First-principles data

At the DFT-PBEsol level, monoclinic PbGe₃Se₄ in Cm, No. 8 (-1% (010) biaxial strain) shows a volume per atom of 23.3 Å³/atom.
According to Tersoff (force field), rhombohedral ordered Ge₀.₂₅Si₀.₇₅ in R3m, No. 160 (-3% (0001) biaxial strain) has an energy relative to the unstrained structure of 25.09 meV atom⁻¹ and a direction-averaged in-plane stress σip (positive for tension) of -6.696 GPa.
At the PET-OMat-S (machine-learned potential) level, rhombohedral W₆Cr₇ in R3̄m, No. 166 shows a volume per atom of 13.8 Å³/atom.
According to DFT (LDA), Cd3Sn2CuO6 in P4mm has a ΔHf of -0.89 eV per atom.
According to DFT-PBE, cubic AuAgSc₂ in Fm3̄m, No. 225 has a mass density of 8.210 g cm⁻³, a mean NN distance of 2.960 Å, a unit-cell parameter a of 6.835 Å and an average distance from the Sc site to its 8 nearest neighbors of 2.960 Å.
At the MACE-MPA-0 (machine-learned potential) level, a sheet of InGaS2 (remark: without LO-TO splitting) shows an ω_max(Γ) of 300 cm^-1.
According to HSE06@PBE, SnHfS2Se2 in P3m1 has a calculated smallest direct gap of 2.107 eV.
At the DFT-PBE level, an atomically thin sheet of NbTe₂ shows a mean density of states in a window of roughly ±0.2 eV centred on EF of 0.638 states/eV per atom.
At the DFT-PBE level, CaLa2HfZn4 in R-3m (-1% uniaxial strain along [0001]) shows a mean density of states in a window of roughly ±0.2 eV centred on EF of 0.957 states/eV per atom, an energy relative to the unstrained structure of 0.658 meV atom⁻¹ and a uniaxial tensile stress (negative in compression) of -0.986 GPa.
At the PET-OMAD-S (machine-learned potential) level, tetragonal TaVS₅ in I4mm, No. 107 shows a volume per atom of 30.8 Å³/atom.
According to DFT (r2SCAN), MgGeN2 in P3m1 (remark: doubtful) has a hole effective mass (harmonic mean over directions) of 0.648 m₀.
At the DFT-PBE level, tetragonal KScAlTaO₆ in P4mm, No. 99 (remark: doubtful) shows a hole effective mass (harmonic mean over directions) of 1.632 m₀.